Calculated properties

C12H18Cd2Cl4N6Te2 (P-1) by PET-OMat-S+D3(BJ) (machine-learned potential) -> lowest Γ-point phonon frequency excluding acoustic modes (imaginary reported as negative) -75.80 1/cm
Mn2CrSiS6 (R3) by SevenNet-0 (machine-learned potential) -> lowest Γ-point phonon frequency excluding acoustic modes (imaginary reported as negative) 76.10 1/cm